Computed values

| compound | case | functional | remark | energy of the oxygen vacancy filling reaction with half a molecule of Cl2 (defect charge 0 unfilled and +1 filled, Fermi level at the conduction band minimum, negative if favoured) [eV] | energy of the oxygen vacancy filling reaction with half a molecule of Cl2 (defect charge +2 unfilled and +1 filled, Fermi level at the conduction band minimum, negative if favoured) [eV] |
|---|---|---|---|---|---|
| Cl_O in amorphous In-Zn oxide (In:Zn = 1:3) | at the oxygen site bound to zinc at 1.92 and 2.15 Å and to indium at 2.17 and 2.43 Å prior to defect formation | HSE06 | a learned potential made the glass; not checked against measurements; one site in one model; includes a lasting rearrangement of the glass | -1.88 | -1.75 |